Simulation summary

formula; space group; case; theory; remark; result
wurtzite aluminum nitride; -; defect pair of Hf incorporated on the Al sublattice and Hf incorporated on the Al sublattice, charge q = 0, electron spin 1, symmetry ≈ Cs; PBEsol on HSE06 geometries; the ground state is unsure; "net spin on all the Al atoms 0.38 electrons; net spin on all the Hf atoms 1.03 electrons; net spin on all the N atoms 0.59 electrons"
α-aluminum oxide; #167; defect pair of Zn incorporated on the Al sublattice and Zn incorporated on the Al sublattice, charge state 0, S = 1, approximately C_i symmetry; DD-PBE0 on HSE06 geometries; HSE06, which gave the structure, may spread the hole too far; "net spin on all the Al atoms -0.03 electrons; net spin on all the O atoms 1.93 electrons; net spin on all the Zn atoms 0.10 electrons"